Computed values

## added carbon atom in amorphous TiN, mean over cells, without zero-point energy
RPBE on rescaled r2SCAN geometries results
remark: not checked against measurements; leaves out a cell with no converged saddle; for H in metallic glasses such barriers are mostly above the measured ones; a learned potential made the glass
activation energy of permeation (per atom, from diamond): 3.05 eV

## an extra Cl atom in amorphous Ta50C25N25, in one cell, at the highest saddle of the easiest endless path, with nearby atoms Ta 2.34, Ta 2.35, Ta 2.35, N 2.57, Ta 2.57 Å away, without zero-point energy
PBEsol on rescaled r2SCAN geometries results
remark: not checked against measurements; for H in metallic glasses such barriers are mostly above the measured ones; a learned potential made the glass
activation energy of permeation (per atom, from Cl2 gas): 2.45 eV

## added carbon atom in amorphous Ti42C17N41, in one cell, at the highest saddle of the easiest endless path, with nearby atoms C 1.36, Ti 2.00, Ti 2.01, Ti 2.22 Å away, without zero-point energy
RPBE on rescaled r2SCAN geometries results
remark: not checked against measurements; the glass itself settled at a saddle, which makes this unsure; an unconverged hop may be higher; exchange with the host's own atoms wasn't searched, and may be easier; for H in metallic glasses such barriers are mostly above the measured ones; a learned potential made the glass
activation energy of permeation (per atom, from diamond): 3.18 eV

## added chlorine atom in amorphous Al60Ti40, in one cell, at the highest saddle of the easiest endless path, with nearby atoms Ti 2.26, Al 2.29, Ti 2.33, Ti 2.34 Å away, without zero-point energy
r2SCAN results
remark: not checked against measurements; for H in metallic glasses such barriers are mostly above the measured ones; a learned potential made the glass
activation energy of permeation (per atom, from Cl2 gas): 1.27 eV